HSE06 (relaxed in HSE06) predicts that interstitial O in amorphous In2O3 (at a site where it rests at charge 0 as a peroxide ion, with O bonded to In at 2.22 Å, In at 2.28 Å, In at 2.34 Å, and O bonded to In at 2.15 Å, In at 2.51 Å) (remark: a learned potential made the glass; not checked against measurements, and a related check on crystals missed; the RPA puts such levels lower in energy; one site in one model) has a transition level below conduction band (0/-2) of 0.46 eV. ωB97M-V//ωB97X-D3(BJ) gives dissociative electron ionisation of isolated Rh(C2H4)2 (products: Rh(C2H4), C2H4⁺, 2 e⁻) (remark: not checked against measurements) a thermochemical threshold energy at 0 K of 11.61 eV. r2SCAN+rVV10 predicts that the etch step (*Ge)3GeH + HBr(g) → (*Ge)3GeBr + H2(g) (HBr replacing H) on hydrogen-terminated germanium (111) with one Ge-H bond per top-layer atom (cell area 1.25 nm²) (remark: its k-points omit Γ, so the gap may be too wide) has a highest occupied level of the slab (before the step, relative to vacuum) of -4.69 eV, a lowest unoccupied level of the slab (before the step, relative to vacuum) of -3.20 eV and a highest occupied level of the slab (after the step, with any gaseous product gone, relative to vacuum) of -4.98 eV. PBEsol ΔSCF on r2SCAN geometries gives an O atom (bonded to 4 Al at 1.89 to 2.03 Å; 3.9 Å into the amorphous Al2O3 from the electrode's outer plane) in a stack of TiN(001)/a-Al2O3/TiN(001) stack (remark: atoms' shifts narrowly missed their lab check; one small model of the interface; the stack has a lower, rebuilt form; the shift's zero is unsure by a few tenths of an eV) a core-level O 1s binding-energy shift (relative to the mean line 3 to 5.5 Å from the metal in the amorphous Al2O3) of 0.11 eV, an initial-state part of the O 1s shift (relative to the mean line 3 to 5.5 Å from the metal in the amorphous Al2O3) of 0.44 eV and a final-state (screening) part of the O 1s shift (relative to the mean line 3 to 5.5 Å from the metal in the amorphous Al2O3) of -0.33 eV. scalar-relativistic r2SCAN predicts that the Sr–Cs pair (neutral atoms, isolated) (lowest-energy spin-unrestricted solution found) has a net number of unpaired spins (1.4 Å apart) of 3, a net number of unpaired spins (1.5 Å apart) of 3, a net number of unpaired spins (1.6 Å apart) of 1, a net number of unpaired spins (1.8 Å apart) of 1, a net number of unpaired spins (2 Å apart) of 1 and a net number of unpaired spins (2.2 Å apart) of 1. DFT-PBEsol predicts that Rh_6 adsorbed on pristine β-Mo2N(001) (without surface reaction) (remark: the same calculation in r2SCAN+rVV10 missed its lab check; the flat form isn't level) has an energy of the heaped or upright form less the flat-lying form of 0.38 eV. HSE06 on r2SCAN geometries gives an O atom (bonded to 2 In and 1 Ga; 2.87 Å from the defect) at an O vacancy holding one H (charge +1; as H on metal; the missing O was bonded to 1 In, 1 Ga and 1 Zn; nearest metals Ga at 2.0 Å, In at 2.1 Å, Zn at 2.7 Å, In at 3.1 Å and Ga at 3.4 Å) in a-InGaZnO4 model prepared by cooling at 270 K/ps (remark: such values missed their lab check; a learned potential made the glass) a quadrupole coupling C_Q of ¹⁷O of 5.50 MHz. DFT-PBEsol gives AlOs (Pm-3m) (DFT-r2SCAN optimised crystal structure) a mean Fermi velocity of 8.23 ×10⁵ m/s. DFT-HSE06 gives N-doped amorphous In-Zn-O (one N_O, In:Zn = 1:3) (site: O, original coordination: 4 Zn (1.96, 1.96, 2.00, 2.05 Å)) (remark: a learned potential made the glass; not checked against measurements, and a related check on crystals missed; one site in one model) a reaction energy of filling the O vacancy (negative if favourable) (from ½N2, charge 0 when empty and -1 when filled, Fermi level at the conduction band minimum) of 0.02 eV and a reaction energy of filling the O vacancy (negative if favourable) (from ½N2, charge +2 when empty and -1 when filled, Fermi level at the conduction band minimum) of 0.01 eV. DFT (LDA) predicts that wz-AlN with a cation-site La concentration of 33.3% ((0001) film, 0% biaxial strain, one Al32La16N48 SQS) (remark: not checked against measurements) has a longitudinal sound speed along c at open circuit of 7.05 km/s. RPBE on r2SCAN+rVV10 geometries gives one bismuth adatom on free-standing graphene bearing a Stone-Wales defect (remark: the same calculation in r2SCAN+rVV10 missed its lab check) a binding energy (at its deepest site, against the free atom, positive if bound) of -0.23 eV, an energy relative to the free atom (at the transition state for passing through) of 8.51 eV, an energy relative to an adatom on the pristine sheet (at its deepest site) of 0.11 eV and an energy relative to an adatom on the pristine sheet (at the transition state for passing through) of 8.39 eV. HSE06+rVV10 on r2SCAN+rVV10 geometries gives one In atom on free-standing monolayer 1H-WSe2 with O in place of one Se of the upper face (remark: the same calculation in r2SCAN+rVV10 missed its lab check) a binding energy (at its deepest site, against the free atom, positive if bound) of 1.37 eV, an energy relative to the free atom (at the transition state for passing through) of 4.16 eV, an energy relative to an adatom on the pristine sheet (at its deepest site) of -0.49 eV and an energy relative to an adatom on the pristine sheet (at the transition state for passing through) of 5.03 eV. ωB97X-D3(BJ) predicts that gaseous SnCl4 has a dipole moment of 0.02 D. transition-state theory on rev-vdW-DF2//r2SCAN+rVV10 (no better than guessing on published processes) gives the initial uptake of HfCl4 after the inhibitor pyridine (100 Pa; a layer with a one-molecule gap in each cell wherever it stays) on bare Cu(111) vs. AlN(0001), surface Al atoms ¾ NH2-capped and ¼ NH3-capped (10 Pa precursor partial pressure) (remark: this method missed its lab check on sticking probabilities; first steps on ideal surfaces, not a film's selectivity; the limits are for a further step that takes 1 s or no time; this approach missed its lab check on selectivity; uptake on Cu(111) is rough) a lower limit of log10 of the uptake rate on Cu(111) over that on AlN (150 °C) of -8.0, a lower limit of log10 of the uptake rate on Cu(111) over that on AlN (250 °C) of -8.6, a lower limit of log10 of the uptake rate on Cu(111) over that on AlN (350 °C) of -8.9, a upper limit of log10 of the uptake rate on Cu(111) over that on AlN (150 °C) of 0.8, a upper limit of log10 of the uptake rate on Cu(111) over that on AlN (250 °C) of 1.6 and a upper limit of log10 of the uptake rate on Cu(111) over that on AlN (350 °C) of 2.1. r2SCAN-D4//ωB97X-D3(BJ) predicts that the polar dissociation of an isolated HfCl(OH) molecule to HfCl⁺ and OH⁻ by electron impact (remark: not checked against measurements; the spin-orbit correction may lower a closed shell slightly too much) has a thermochemical threshold energy at 0 K of 11.00 eV. transition-state theory on rev-vdW-DF2//r2SCAN+rVV10 predicts that tetrakis(ethylmethylamido)hafnium adsorbed on a full inhibitor layer of trimethoxy(propyl)silane (bound by Si(nPr)(OMe)3 → SiC5H13O2* + CH2O* + ½ H2; 2.0 per nm²) on pristine W(110) (1.48 nm² surface unit cell, gas-phase pressure of 10 Pa) (remark: not checked against measurements; with estimated vibrations) has a log10 of the equilibrium fractional coverage by the intact molecule, ignoring reactions (250 °C) of -9.2. LAK on r2SCAN geometries predicts that an O atom (neighbours Ga at 1.88 Å (which has 4 O), Ga at 1.92 Å (4 O), Ga at 1.98 Å (4 O); 1.92 Å from the defect) at an O vacancy (charge +2; the missing O was bonded to 2 Ga and 2 Zn; nearest metals Ga at 1.8 Å, Ga at 2.4 Å, Zn at 2.5 Å, Zn at 2.8 Å and Zn at 2.8 Å) in non-crystalline Ga-Zn oxide of metal composition Ga:Zn = 1:1 (remark: such values missed their lab check; a learned potential made the glass; includes a lasting rearrangement of the glass) has a quadrupole coupling C_Q of ¹⁷O of 5.81 MHz and a field-gradient asymmetry η of 0.30. B3LYP-D4/C-PCM predicts that aqueous [PH(O)2-F]⁻ (prior to attack on the bond marked by the dash) has a P-F distance (bond to the leaving group) of 1.624 Å. DFT (LDA) predicts that polar orthorhombic (Pca21) Hf0.5Zr0.5O2 with Gd on 6.25% of the cation sites and compensating vacancies on 1.56% of the O sites ((111) film at +1% biaxial strain, one quasi-random Hf15Zr15Gd2O63 cell, uniform polarization reversal through the tetragonal structure) (remark: not checked against measurements; the tetragonal structure is distorted) has a switching barrier of 41.2 meV per formula unit, an energy of the reversed state relative to the start, with the dopants left in place of 16.4 meV per formula unit and a spontaneous polarization (half the charge switched along c) of 49.0 μC/cm². HSE06 + Boltzmann transport with a constant mean free path predicts that Cd2Ba3Sb4 (C2/m) (structure optimized with r2SCAN, axes chosen so that a > c > b) (remark: the same calculation in r2SCAN missed its lab check; without dispersion, so weakly bound layers or chains may lie too far apart; its Fermi surface is small, so slight doping could change this greatly; this method found a gap on its coarse mesh, which may be false; so anisotropic that a polycrystal's value can lie far from the mean) has an ordinary weak-field Hall coefficient at 295 K (negative if electron-like) (averaged over directions) of 236 ×10⁻¹⁰ m³/C. DFT-HSE06 gives a regular Si-Si bond near the interface of SiO2 on Si0.75Ge0.25(001) strained to Si (1.6 Å into the Si0.75Ge0.25 from interface 1, total charge +1, reaction: Si-H-Si → Si-Si + H on a nearby anion) (remark: one path at one site in one model; not checked against measurements) a forward barrier of 1.45 eV. r2SCAN+rVV10//rev-vdW-DF2 gives CH2CHCCH_ads on copper (111) (remark: the same calculation in rev-vdW-DF2 missed its lab check) an adsorption energy (negative if bound) of -1.89 eV and a formation energy (against CH4(g) and H2(g)) of 5.74 eV. r2SCAN ΔSCF on r2SCAN+rVV10 geometries predicts that a C atom (in CH3O3S; bonded to 3 H and S) of reacted MeSO3H (split into CH3O3S (on Mo) and H (on O)) on (110) surface of molybdenum with a 2×1 superstructure of oxygen in threefold hollows at half-monolayer coverage (areal coverage of 0.89 per square nanometer) (remark: not checked against measurements; other products may be lower) has an initial-state part of the C 1s shift (relative to C bonded to 3 H and S in gaseous MeSO3H, after adding the adsorbate-free surface's work function) of 0.95 eV. DFT-HSE06 gives the N–Al complex (NO–AlHf) in baddeleyite-type HfO2 (charge +3, spin 1/2, on the O site with 3 Hf at a mean 2.08 Å, about C1 symmetry, nucleus: Hf with 6 O at 2.00 to 2.24 Å and 1 N at 2.84 Å, 2.84 Å from the atom with the most spin) a net spin on the atom (in its Voronoi cell) of 0.011 electrons and a net d spin on the atom (in its PAW sphere) of 0.009 electrons. LAK on r2SCAN geometries gives an In atom (bonded to 6 O; 3.16 Å from the defect) at an O vacancy holding two H (charge 0; as two H on metals; the missing O was bonded to 3 In; nearest metals In at 2.0 Å, In at 2.2 Å, In at 2.5 Å, Zn at 2.6 Å and In at 3.6 Å) in amorphous 3:1:1 indium-gallium-zinc oxide (remark: such values missed their lab check, which had only other elements; a learned potential made the glass) a quadrupole coupling C_Q of ¹¹⁵In of 68 MHz. HSE06 on r2SCAN geometries predicts that an O atom (bonded to 2 Ga and 1 Zn; 3.07 Å from the defect) at an O vacancy holding one H (charge -1; as H on metal; the missing O was bonded to 3 Ga; nearest metals Ga at 1.8 Å, Ga at 2.2 Å, Ga at 2.4 Å, Ga at 2.8 Å and Zn at 3.2 Å) in amorphous 1:4:1 indium-gallium-zinc oxide (remark: such values missed their lab check; a learned potential made the glass; it may ionize in a larger cell; metals trap two of the electrons, and in HSE06 such forms are almost never as stable as charge +1) has a quadrupole coupling C_Q of ¹⁷O of 5.21 MHz. r2SCAN+rVV10 gives W(NtBu)2(NMe2)2 adsorbed on hydroxylated α-Al2O3(0001), with 15.3 bridging OH per nm² (0.73 intact molecules per nm²) (remark: not checked against measurements) an adsorption energy (negative if bound) of -1.08 eV. ωB97M-V//ωB97X-D3(BJ) predicts that the gas-phase dissociation CH3CO⁺ → CH2=C=O⁺ + H (parent molecule: acetyl radical) (remark: not checked against measurements) has a dissociation energy at 0 K of 4.39 eV. scalar-relativistic LDA gives the He–Zr pair (neutral atoms, isolated) (collision: head-on, energy: CM frame, electronic state: lowest found) (remark: not checked against measurements) a distance of closest approach (at 1000 eV) of 0.2556 Å and a distance of closest approach (at 3000 eV) of 0.1445 Å. r2SCAN+rVV10//rev-vdW-DF2 gives the reaction CH3CH* → CH2CH* + H* on Si-terminated ZrSi2(021) (axes c < a < b) (remark: not checked against measurements) a reaction energy (each species adsorbed separately) of -0.44 eV. DFT (LDA) predicts that monoclinic P21/c Hf0.5Zr0.5O2 (in-plane lattice fixed to the polar phase's (001) plane at 0% biaxial strain, most stable orientation of this phase, one Hf16Zr16O64 special quasirandom structure) (remark: not checked against measurements) has an energy relative to the polar Pca21 film of -39.8 meV per formula unit. ωB97M-V/SMD//B3LYP-D4 predicts that the first intermediate in the aqueous cleavage of the Ge-Si bond of Ge(OSiH3)3-SiH3 (a cluster model of SiGe under its native oxide) by HF2⁻ (3 further explicit waters, etchant at 1 mol/L, associative path; at this point: adduct) has a Ge-Si Wiberg bond order (bond to the leaving group) of 0.91, an intrinsic atomic orbital charge on the central Ge of 1.32 e, an intrinsic atomic orbital charge on the leaving Si of 0.43 e and a Ge-F Wiberg bond order (new bond) of 0.35.